CMoN3TaW2 [#156] was studied in r²SCAN, where its density of states within about 0.4 eV of the Fermi level equals 0.289 states/eV per atom and its energy of mixing from TaMo3CN3 and TaW3CN3 in the P3m1 structure equals -40.54 meV/atom.